Relaxed structures from a DFT study of the reaction Si3H8* + I* → SiH3SiH2SiH2* + HI* on Si-terminated NbSi2(10-12) precovered with 5.2 I per nm²

They can include metastable forms and reference structures, such as a clean host or a free molecule. Learned potentials proposed many of the starting structures, and made any amorphous part.

A slab (I8Nb27Si60), relaxed in rev-vdW-DF2 with the first 45 atoms held:
95
Lattice="14.3393 0 0 -4.658 10.7008 0 0 0 27.5" pbc="T T F"
Si 10.837 1.617 6
Si 6.56 2.243 6.037
Si -0.275 5.184 6
Si 9.787 5.81 6.037
Si 2.952 8.751 6
Si -1.325 9.377 6.037
Si 13.782 0.504 6.487
Si 2.67 4.071 6.487
Si 5.897 7.638 6.487
Nb 8.364 0.541 6.881
Si 4.105 1.081 6.863
Nb 11.592 4.108 6.881
Si 7.332 4.648 6.863
Nb 0.479 7.674 6.881
Si 10.559 8.215 6.863
Nb 0.284 2.986 7.313
Nb 3.511 6.553 7.313
Nb 6.738 10.12 7.313
Nb 1.702 0.082 7.744
Nb 4.929 3.648 7.744
Nb 8.156 7.215 7.744
Si 9.119 3.031 7.763
Si -1.993 6.598 7.763
Si 1.234 10.165 7.763
Si 12.238 1.901 8.138
Si 1.126 5.468 8.138
Si 4.353 9.035 8.138
Si 6.803 2.023 8.588
Si 2.526 2.649 8.626
Si 10.03 5.59 8.588
Si 5.753 6.216 8.626
Si -1.082 9.157 8.588
Si 8.981 9.783 8.626
Si 9.748 0.911 9.076
Si -1.364 4.478 9.076
Si 1.863 8.045 9.076
Nb 4.331 0.947 9.47
Si 0.071 1.487 9.451
Nb 7.558 4.514 9.47
Si 3.298 5.054 9.451
Nb 10.785 8.081 9.47
Si 6.525 8.621 9.451
Nb 10.589 3.393 9.901
Nb -0.523 6.96 9.901
Nb 2.704 10.526 9.901
Nb 12.015 0.505 10.285
Si 5.095 3.434 10.323
Nb 0.9 4.069 10.287
Si 8.325 7 10.322
Nb 4.123 7.628 10.281
Si -2.792 10.567 10.326
Si 8.225 2.292 10.708
Si 11.451 5.865 10.703
Si 0.336 9.431 10.706
Si 12.839 3.07 11.148
Si 1.725 6.634 11.146
Si 4.946 10.184 11.123
Si 2.688 2.41 11.241
Si 5.914 5.979 11.239
Si 9.14 9.543 11.236
Si 5.725 1.312 11.743
Si 8.967 4.876 11.743
Si -2.15 8.443 11.749
Nb 0.276 1.388 11.993
Nb 3.504 4.955 11.993
Nb 6.732 8.514 11.999
Si 10.489 1.861 12.185
Si -0.639 5.425 12.175
Si 2.598 8.996 12.181
Nb 3.347 0.206 12.442
Nb 6.578 3.775 12.438
Nb 9.807 7.339 12.435
Nb 11.235 4.384 12.838
Nb 0.12 7.945 12.841
Si 12.297 0.371 12.907
Nb 7.985 0.831 12.866
Si 1.161 3.93 12.909
Si 4.364 7.451 12.911
Si 4.216 2.76 13.112
Si 7.457 6.315 13.101
Si -3.678 9.885 13.111
Si 8.915 3.131 13.514
Si -2.203 6.685 13.513
Si 5.283 10.017 13.527
Si 1.02 10.238 13.516
Si -1.086 2.915 13.736
Si 2.086 6.419 13.737
I 3.15 1.525 15.11
I 6.396 5.087 15.118
I 9.582 8.639 15.126
I 6.899 0.47 15.588
I 10.169 4.043 15.56
I -0.962 7.597 15.559
I -0.671 2.266 16.17
I 2.54 5.809 16.177
